Calculated properties

Formula & Symmetry & System & Method & Remark & Isotropic ⁶⁹Ga hyperfine coupling a [MHz] & Axial ⁶⁹Ga hyperfine coupling b (A∥ = a + 2b) [MHz] \\
\hline
wurtzite GaN & P63mc & Li on Ga's site next to interstitial Li, charge 0, spin 1/2, about Cs symmetry, nucleus: Ga with 4 N at 1.94 to 1.95 Å, 4.37 Å from the atom with the most spin, mean of 2 alike & DD-PBE0 on HSE06 geometries & the isotropic part lacks core polarization & -9.13 & 0.98 \\
gallium(III) arsenide (GaAs) & - & Ta interstitial defect ($\mathrm{Ta_{i}}$), charge +1, spin 1, about C3v symmetry, nucleus: Ga with 4 As at 2.44 to 2.48 Å, 4.75 Å from the atom with the most spin, mean of 3 alike & HSE06 & the isotropic part lacks core polarization & 5.48 & 0.28 \\
beta-gallium(III) oxide & C2/m & Li-Zr pair (LiGa–ZrGa), charge 0, spin 1/2, on the Ga site with 4 O at a mean 1.84 Å and the Ga site with 6 O at a mean 2.00 Å, about C1 symmetry, nucleus: Ga with 4 O at 1.81 to 1.89 Å, 1.89 Å from the atom with the most spin & r²SCAN on HSE06 geometries & the isotropic part lacks core polarization; in a test radical the isotropic part was over 25% off the all-electron value & -82.6 & 1.48 \\